Computed values

compound	system	theory	partial charge on Fe from IAO population analysis [e]	intrinsic atomic orbital charge on the triethylenetetramine ligand [e]	mean q$_{IAO}$ per H₂O ligand [e]	IAO charge on the hydroxide ligand [e]	max q$_{IAO}$(H) [e]	Fe spin population
aqueous [Fe(C6H19N4)(OH)(H2O)2]³⁺	distorted octahedral, sextet, ligand bound by 3 amine N, protonated at amine N; ligand, in any protonation state: triethylenetetramine	ωB97M-V/SMD//B3LYP-D4 with no outer waters	1.85	1.45	0.12	-0.55	0.445	4.29